First-principles data

- (010)-oriented β-Ga2O3 with a hydroxylated surface, 5.8 terminal and 5.8 bridge-bonded OH per nm², reaction O-H* + ZnCl2 → O-ZnCl* + HCl (first ligand exchange), cell cross-section 1.37 nm² parallel to the surface: r2SCAN+rVV10 (remark: not checked against measurements) reactant adsorption energy (negative if bound) -2.01 eV, ΔE_rxn from the separated reactants to the separated products, at the most favourable site found -0.98 eV
- monoclinic P21/c Hf0.5Zr0.5O2 co-doped with Mg (3.12%) and Ta (6.25%) on the cation sublattice, zero stress, one Zr15Hf14Ta2MgO64 special quasirandom structure (SQS): GGA-PBEsol (remark: not checked against measurements) mean optical dielectric constant 5.15
- TaC (space group Fm-3m), in tension along [111], other stresses relaxed: r2SCAN meta-GGA (remark: past the first instability in r2SCAN) dilatation at 12.5% applied strain in tension 6.6 %, dilatation at 15% applied strain in tension 8.1 %, dilatation at 17.5% applied strain in tension 9.6 %, dilatation at 20% applied strain in tension 11.0 %, dilatation at 22.5% applied strain in tension 12.5 %, dilatation at 25% applied strain in tension 14.0 %
- anatase (titania), Ti monovacancy, μ_tot(q = -3) = 1 μB, μ_tot(q = -4) = 0 μB: r2SCAN meta-GGA (remark: one charge is never the lowest (negative U); from an extrapolated curve; such values missed their lab check) Franck–Condon relaxation energy in charge state -3 after a vertical transition from charge state -4 0.90 eV, S (q = -3, from the q = -4 geometry) 19